Formula & Symmetry & Functional & Calculated band gap [eV] \\
\hline
Ba$_{5}$Zn$_{6}$ & P$\bar{6}$m2, hexagonal & HSEsol+SOC & 0.00 \\